First-principles data

crystal; space group; system; method; remark; result
α-Al2O3; R-3c, no. 167; Zr(Al)–H(i) center, charge -2, spin 1, about C3 symmetry, nucleus: O with 4 Al at 1.84 to 2.00 Å, 3.21 Å from the atom with the most spin, mean of 3 alike; PBEsol on HSE06 geometries; not a gapped ground state in this method; "isotropic hyperfine interaction with the oxygen-17 nucleus -13.1 MHz; ¹⁷O dipolar hyperfine coupling T (A∥ = a_iso + 2T) -0.79 MHz; ¹⁷O quadrupolar coupling constant CQ 2.07 MHz; integrated spin magnetization in the atom's Voronoi volume 0.028 electrons"
clean Si(111)-2×2 with adatoms; -; "reaction Si4H10(g) → Si2H5* + Si2H5* (dissociative adsorption; Si2H5 goes to the Si rest atom and Si2H5 to the Si adatom) at an adatom and the nearest rest atom (bare Si and bare Si), 1.54 nm² cell"; transition-state theory on HSE06-D3(BJ)//r2SCAN+rVV10; r2SCAN+rVV10 missed its lab check on barriers; "common logarithm of the rate constant in s⁻¹ for the adsorbed reactant to cross the barrier at 400 °C 10.0; common logarithm of the rate constant in s⁻¹ for the adsorbed reactant to cross the barrier at 600 °C 10.6; common logarithm of the rate constant in s⁻¹ for the adsorbed reactant to cross the barrier at 800 °C 10.9; common logarithm of the rate constant in s⁻¹ for the adsorbed reactant to cross the barrier at 1000 °C 11.1"
cyclo[C(CO)CHCHCHCH]* on Rh(100); -; -; r2SCAN+rVV10//rev-vdW-DF2; the same calculation in rev-vdW-DF2 missed its lab check; "ΔE_ads (negative for stable adsorption) -4.42 eV; E_form (ref. H2O(g), CH4(g), H2(g)) 5.92 eV"
amorphous oxide with a metal composition of In:Ga:Zn = 2:3:1; -; "O atom (bonded to 1 In and 2 Ga; 2.41 Å from the defect) at an O vacancy (charge +2; the missing O was bonded to 2 In and 2 Ga; nearest metals Ga at 2.1 Å, In at 2.3 Å, Ga at 2.4 Å, In at 2.7 Å and Ga at 3.3 Å)"; r2SCAN; "not checked against measurements; a learned potential made the glass; without the cell's charged background, about 0.2 eV higher per unit of positive charge; with the core hole its sign may differ"; "O 1s XPS binding energy shift (initial-state approximation) referenced to the mean of all O sites in the defect-free film 0.31 eV; O 1s binding energy shift without final-state effects, relative to the same atom in the absence of the defect 0.27 eV"
Mg adatom on Cu(111); -; -; RPBE; the same calculation in r2SCAN+rVV10 missed its lab check on metal adatoms; adatom binding energy relative to the free atom (negative = bound) -1.348 eV
amorphous oxide with a metal composition of In:Ga:Zn = 1:3:2; -; "Ga atom (bonded to 4 O; 2.82 Å from the defect) at interstitial H (charge +1; as a hydroxyl; nearest metals Zn at 2.4 Å, In at 2.5 Å, Zn at 2.6 Å, Ga at 2.8 Å and Zn at 3.5 Å)"; r2SCAN; "such values missed their lab check; a learned potential made the glass"; "C_Q(⁷¹Ga) 14.6 MHz; quadrupolar asymmetry 0.69"
amorphous Ga-Zn mixed oxide with a molar Ga-to-Zn ratio of 1:2; -; "Zn atom (bonded to 4 O; 3.61 Å from the defect) (the higher in coupling of 2 such) at an O vacancy holding two H (charge 0; as two H on metals; the missing O was bonded to 2 Ga and 1 Zn; nearest metals Zn at 1.7 Å, Ga at 2.3 Å, Ga at 2.3 Å, Zn at 3.4 Å and Ga at 3.4 Å)"; r2SCAN; "such values missed their lab check; a learned potential made the glass"; "⁶⁷Zn quadrupolar coupling constant C_Q 26.8 MHz; quadrupolar asymmetry 0.11"
Sn substituting for Al at the Σ3 (111)[1-10] symmetric tilt grain boundary in CsCl-type RhAl; -; one solute atom per 0.61 nm²; PBEsol; not checked against measurements; E_seg,min (from a substitutional site in bulk RhAl, negative if bound) -0.71 eV